First-principles data

| Formula | Space group | Case | Method | Remark | Surface formation energy [J m⁻²] |
|---|---|---|---|---|---|
| barium zinc phosphide (Ba3Zn2P4) | No. 12 | (11-1)-oriented surface | DFT-r2SCAN | - | 0.61 |
| titanium niobium oxide (TiNb3O6) | No. 148 | (10-11)-oriented surface | r²SCAN+U | - | 0.92 |
| B20 MnSi | P213 | (110) surface | DFT-r2SCAN | - | 1.83 |
| (100)-oriented intermetallic Sr2PdAl2 surface | No. 15 | - | DFT-r2SCAN | - | 0.76 |
| Ca2SiS4 | Pnma | (100) surface | r²SCAN+rVV10 | - | 0.71 |
| (01-18)-oriented intermetallic Mn3Pd5Sn2 surface | No. 166 | - | DFT-r2SCAN | - | 1.32 |
| (010)-oriented KSi3As3 surface | No. 55 | - | DFT-r2SCAN | - | 0.31 |
| (100)-oriented intermetallic Ti2TaTl surface | No. 63 | - | DFT-r2SCAN | - | 1.77 |
| PbMgO3 | R3c | (11-23) surface | DFT-r2SCAN | may be polar | 1.54 |
| strontium palladium arsenide (Sr3Pd4As4) | No. 47 | (102)-oriented surface | DFT-r2SCAN | - | 0.87 |
| HfSbTe | Immm | (011) surface | r²SCAN+rVV10 | - | 0.68 |
| Mg2ZnS3 | Cc | (33-1) surface | DFT-r2SCAN | - | 0.63 |